CsGaO8Se2 [No. 12] by r2SCAN+SOC -> spin splitting ΔEVB 0.00 meV, valence-band spin-splitting coefficient α 0.00 eV Å, spin-orbit-induced spin splitting in the conduction band 0.00 meV, coefficient α of the linear-in-k spin splitting in the conduction band 0.00 eV Å
H3SeTl [No. 14] by r2SCAN+SOC -> spin splitting ΔEVB 0.00 meV, valence-band spin-splitting coefficient α 0.00 eV Å, spin-orbit-induced spin splitting in the conduction band 0.00 meV, coefficient α of the linear-in-k spin splitting in the conduction band 0.00 eV Å
B2 IrYb, iridium-193 Mössbauer spectra by r2SCAN -> Ir isomer shift δ (vs. Ir metal) 1.08 mm/s, Mössbauer quadrupole splitting of iridium 0.00 mm/s
Ni2PdZn8 [No. 65] by r2SCAN -> mean atoms-in-molecules (AIM) basin volume for Ni 13.2 Å3, mean atoms-in-molecules (AIM) basin volume for Pd 18.0 Å3, mean atoms-in-molecules (AIM) basin volume for Zn 13.3 Å3
LaZnPO [P4/nmm] by r2SCAN -> Zn NQCC (absolute value) 1.18 MHz, frequency of the uppermost Zn NQR line 0.355 MHz, Vzz(P) -1.11 ×10²¹ V/m², EFG asymmetry (P) 0.00, Vzz(O) 0.76 ×10²¹ V/m², EFG asymmetry (O) 0.00
F6H2Ni [No. 15] by r2SCAN+U -> energy above the ground-state hull 69 meV per atom, theoretical density 3.06 g/cm^3
AgPt2W [No. 123] by r2SCAN -> mean atoms-in-molecules (AIM) basin volume for W 12.8 Å3, mean atoms-in-molecules (AIM) basin volume for Pt 17.4 Å3, mean atoms-in-molecules (AIM) basin volume for Ag 15.3 Å3
AgLa2S5Sb [No. 36] by r2SCAN -> VB1–VB2 splitting 0.52 eV
Ge2In3Ni5 [No. 63] by r2SCAN -> colour parameter L* 74, CIELAB a* (+ red, − green) 3, CIE 1976 b* coordinate 4, chroma (C*ab) 5
Pd4Au [Immm] by r2SCAN -> ε2^inter(3 eV) 9.5, ε2^inter(5 eV) 4.8
GaSr4Zn3 [No. 25] by r2SCAN -> first-neighbor distance r(Zn–Ga) 2.52 Å, dNN(Zn–Zn) 2.53 Å, first-neighbor distance r(Sr–Zn) 3.25 Å, first-neighbor distance r(Sr–Ga) 3.27 Å
WRh6Zn5 [Cmmm] by r2SCAN -> ε2^inter(3 eV) 20, ε2^inter(5 eV) 7.1